| Compound | Symmetry | Method | Calculated band gap [eV] |
|---|---|---|---|
| RbPu2S6 | Immm | HSE06 hybrid DFT | 0.31 |
| Cs2CrNp2Se6 | C2/m | r2SCAN+rVV10 | 0.39 |
| tetragonal Ag6BaSe4 | I4/mmm, no. 139 | GW (G0W0@HSE06) | 0.37 |
| monoclinic HfPu2Tl3S6 | C2/m, no. 12 | HSE06 hybrid DFT | 0.43 |
| orthorhombic PtRb2As2 | Cmcm, no. 63 | GW (G0W0@r2SCAN) | 1.36 |
| rhombohedral BiCa3O6 | R-3, no. 148 | HSE06 hybrid DFT | 0.17 |
| pyrochlore Lu2Ti2O7 | Fd-3m | GW (G0W0@r2SCAN) | 4.36 |
| cubic RhK2Cl6 | Fm-3m, no. 225 | HSE06 hybrid DFT | 1.10 |
| orthorhombic PbCs5S4 | Pmmn, no. 59 | r2SCAN+rVV10 | 0.38 |
| Na3MnNp2Te6 | C2/m | HSE06 hybrid DFT | 1.01 |
| KBaFe2Cl8 | P-1 | HSE06 hybrid DFT | 0.51 |
| Ce2S3F | Ibam | HSE06 hybrid DFT | 1.05 |